* AlSnZn in P4/nmm: DFT-r2SCAN quadrupole coupling size (Al) 3.21 MHz, highest NQR line (Al) 0.962 MHz, field gradient Vzz (Sn) -5.44 ×10²¹ V/m², field gradient's asymmetry (Sn) 0.00
* CdF5K2Rb in Immm: DFT-r2SCAN formation energy -2.79 eV per atom
* CuO8V3 in Cm: DFT-HSE06 calculated least direct gap 0.43 eV
* AgLiS4Sn2 in Fmm2: DFT-HSE06 calculated band gap 0.00 eV